Simulation summary

[OFR2] Mg3LaAl8 (#143), neutral magnesium-on-aluminum antisite (site 1 of 4), supercell of 36 atoms: DOS within ~0.4 eV of EF = 0.429 states/eV per atom
[DFT (PBEsol)] Zr7As4 (P-1), neutral Zr vacancy (site 3 of 8), 44-atom cell: DOS within ~0.4 eV of EF = 0.705 states/eV per atom
[DFT (PBEsol)] K2RuF6 (P-3m1), neutral K vacancy, 27-atom cell: DOS within ~0.4 eV of EF = 0.463 states/eV per atom, electron spin polarization in an energy window around EF = -99.89 %, cell spin magnetic moment = 7 μB, highest spin moment of any atom = 1.410 μB
[DFT (PBEsol)] CaMg11Pd (#2), neutral magnesium monovacancy (next to 2 Ca, 9 Mg and 1 Pd), supercell of 26 atoms: DOS within ~0.4 eV of EF = 0.501 states/eV per atom
[HISS] AuAg12Sn6 (#148), neutral interstitial silver, supercell of 38 atoms: DOS within ~0.4 eV of EF = 0.225 states/eV per atom
[r2SCAN+SOC] LaZnAl (#62): DOS within ~0.4 eV of EF = 0.499 states/eV per atom
[DFT (r2SCAN)] Mg3Y3Ir2Zn (#157), neutral interstitial zinc, supercell of 27 atoms: DOS within ~0.4 eV of EF = 0.593 states/eV per atom
[MS-B86bl] MgCu5 (#191), zinc dopant on a magnesium site, 1 of 6 replaced: DOS within ~0.4 eV of EF = 0.331 states/eV per atom
[DFT (PBEsol)] Ni3C (trinickel carbide) (#182): DOS within ~0.4 eV of EF = 0.684 states/eV per atom
[WC] NbAl2W12 (#87): DOS within ~0.4 eV of EF = 0.544 states/eV per atom
[DFT (r2SCAN)] La2Pd2Pb (#127), platinum dopant on a palladium site, 1 of 12 replaced: DOS within ~0.4 eV of EF = 0.549 states/eV per atom
[OFR2] η2-AlCu (#12): DOS within ~0.4 eV of EF = 0.213 states/eV per atom